First-principles data

At the rev-vdW-DF2 level, the reaction CHCHC(O)CHCCHC* + O* → CCHC(O)CHCCHC* + OH* on Ru(0001) (remark: not checked against measurements) shows a reaction energy (each species adsorbed separately) of 0.38 eV. According to optB88-vdW//r2SCAN+rVV10, the reaction MoCl5 → MoCl4* + Cl* at a full inhibitor layer of dichlorodimethylsilane (bound by SiMe2Cl2 → SiC2H6* + 2 Cl*; 2.0 per nm²), less one molecule per cell, on clean (110) facet of W (supercell area of 1.48 nm²) (remark: not checked against measurements; the inhibitors move aside, over an unknown barrier) has a reaction energy (from the separated reactants to the adsorbed products) of -5.69 eV. At the RPBE//rev-vdW-DF2 level, the elementary step Mo(C₂H₅)F₂* + * → MoF₂* + C₂H₅* on Mo(110) (remark: this method puts whole depositions too far uphill) shows a reaction energy (each species adsorbed separately) of -0.42 eV. According to r2SCAN+rVV10, the reaction OH* + toluidine → C7H8N* + H2O (toluidine = p-toluidine) on methylated amorphous SiO2 (a model of SiOCH), with 2.8 Si-CH3 and 1.4 OH per nm² (1.45 nm² cell) (remark: not checked against measurements; one patch of a glass that a learned potential made; the slab may have a lower form) has a reaction energy (from the separated reactants to the adsorbed products) of -0.17 eV, a reaction energy (from the separated reactants to the separated products) of 0.18 eV and a desorption energy of the gaseous product of 0.35 eV.